Compound; Space group; Case; Method; Remark; Result
ReW₃O₁₂; #8; -; DFT (r2SCAN); -; mean distance from the Re site to its 3 nearest neighbours 1.832 Å
Nb2Sn3S10; C2/m; +3% shear strain between [010] and [100]; rVV10; doubtful: the cells may differ in a second way, such as a distortion that only some of them made, so their differences needn't come from the stated change; calculated band gap 0.61 eV
Li2CdSiS2Se2; Fmm2; -; BEEF-vdW; -; volume 22.7 Å³ per atom
BeHg2Te3; Cmc21; -; DFT (r2SCAN); -; volume 30.5 Å³ per atom
GaCuBr₄; #82; -; DFT-PBEsol; doubtful; hole mass (harmonic mean over directions) 1.835 m_e
Hg₂CdMgSe₄; #121; (110)-plane biaxial strain: +1%; DFT (r2SCAN); -; volume 28.8 Å³ per atom
C₂H₈ClNOGe; #2; -; HSE06+D3(BJ); -; formation energy -0.24 eV per atom
Fe₂USi₂; #139; (001)-plane biaxial strain: +0.75%; PBEsol+SOC; doubtful: the run may have ended in a false, metastable or unconverged electronic or spin state; largest spin moment on one atom 0.005 μB
Ni₂CrZn₅O₈; #123; -; hybrid DFT (HSE06); -; calculated band gap 0.00 eV
aluminium monoxide (AlO); #44; fixed GaO cell; r2SCAN-L; -; hole mass (harmonic mean over directions) 1.325 m_e
Hg₃Mg₂SeSTe₃; #20; -; hybrid DFT (HSE06); -; calculated band gap 1.03 eV
AlPd₆Sb; #38; -; optB88-vdW; -; density of states within about 0.4 eV of the Fermi level 0.460 states/eV per atom
C4H10Cl2N10Zn; C2/c; at 12 GPa; DFT (r2SCAN); doubtful; mean electron effective mass 4.06 electron masses
Zn₄ScHf; #186; -; DFT-PBEsol; without LO-TO splitting; highest zone-center phonon frequency 269 cm⁻¹
Au₅Mo; #189; -; DFT-PBEsol; -; "elastic constant C13 133.0 GPa; elastic constant C33 283.0 GPa; elastic constant C44 37.11 GPa; largest spin moment on one atom 0.687 μB; Poisson's ratio (Hill average) 0.371; longitudinal speed of sound in a polycrystal 3.845 km/s"
Al₂NiCo; #225; -; SCAN; -; net magnetic moment 0.32 μB per atom
Ruddlesden–Popper Ti₂Sr₃O₇; -; (110)-plane biaxial strain: -1.5%; DFT (r2SCAN); -; "hole mass (harmonic mean over directions) 1.399 m_e; energy relative to the unstrained cell 6.331 meV/atom; mean in-plane stress, positive in tension -5.117 GPa"
HfTiGe2O8; I-4; +1.6% biaxial strain in the (001) plane; PET-MAD-S 1.6 (machine-learned potential); -; "energy relative to the unstrained cell 7.623 meV/atom; mean in-plane stress, positive in tension 7.538 GPa"
Mg4ZnCdO6; C2; -; hybrid DFT (HSE06); -; "shortest distance from Cd to its first shell of neighbours 2.252 Å; longest distance from Cd to its first shell of neighbours 2.299 Å"
InBa₄; #87; -; r2SCAN+SOC; -; volume 54.5 Å³ per atom
PtBa₂KO₆; #123; -; SevenNet-0 (machine-learned potential); -; "shear modulus (Hill average) 34.06 GPa; Young's modulus (Hill average) 88.56 GPa; elastic constant C11 143.7 GPa; elastic constant C12 23.66 GPa; elastic constant C13 47.42 GPa; elastic constant C33 141.8 GPa"
Sr2ZrTaO6; Fm-3m; -1% uniaxial strain along [110]; r2SCAN+SOC; -; density of states within about 0.2 eV of the Fermi level 0.196 states/eV per atom
ZnNaRbO₂; #15; -; DFT-PBEsol; -; mean electron effective mass 0.31 electron masses
TaMnSr₂O₆; #225; -; DFT (r2SCAN); -; volume 12.5 Å³ per atom